crystal & case & theory & remark & ΔE_a,app (covered − clean), with gas-phase reference states [eV] \\
\hline
reaction Rh(EtCp)(cod)* → Rh(cyclo[C(CHCH3)CHCHCHCH])(cod)* + H* on Rh(211) precovered with 7.9 NH per nm² & 1.78 nm² cell, cod: 1,5-cyclooctadiene & r2SCAN+rVV10//rev-vdW-DF2 & the same calculation in rev-vdW-DF2 missed its lab check on clean surfaces' barriers; the slab's lower magnetic state isn't used; it binds differently on the clean surface & 2.95 \\
splitting of surface-bound RhCl3 into surface-bound RhCl2 and Cl on the Al/Rh-terminated (110) face of RhAl already carrying 7.9 CH3 adsorbates per square nanometer & lateral cell area: 1.01 nm² & rev-vdW-DF2 & this method missed its lab check on clean surfaces' barriers & 3.05 \\
surface reaction Ir(CH2CHCH2)3_ads → Ir(CH2CHCH2)2(CH2CCH2)_ads + H_ads on Ir(111) with 3.7 × 10¹⁴ cm⁻² of preadsorbed NH & lateral cell area: 1.61 nm² & r2SCAN+rVV10//rev-vdW-DF2 & the same calculation in rev-vdW-DF2 missed its lab check on clean surfaces' barriers; counts from the reactant's rearranged layer; the top may be too high, as its layer is in a higher form than the reactant's; the search may have missed a lower arrangement of the layer; the barrier may be too low, as DFT didn't follow the whole path; it binds differently on the clean surface & 0.54 \\
the reaction SiH4* → SiH3* + H* on Mo(321) precovered with 1.8 acac per nm² & 1.67 nm² cell, acac: acetylacetonate & r2SCAN+rVV10//rev-vdW-DF2 & the same calculation in rev-vdW-DF2 missed its lab check on clean surfaces' barriers; the layer has a lower arrangement that the search missed; the clean surface's value is doubtful; the clean surface's cell may differ in width & 0.61 \\